AsNY₂ (P4/mmm), P = 5 GPa / WC / min. optical phonon freq. at Γ (imag. as negative): -155.3 cm⁻¹
AlGaNP (P1), +0.75% uniaxial strain parallel to [100] / r²SCAN (remark: without LO-TO splitting) / ω_max(Γ): 673 cm⁻¹
Al₂Cu₂Pd₂TaTi (P-4m2) / r²SCAN / bulk resistivity at room temperature: 34.4 uOhm cm
Cu₃Sc₃Se₈Si (P-4) / HSE06 (remark: without LO-TO splitting) / ω_max(Γ): 423 cm⁻¹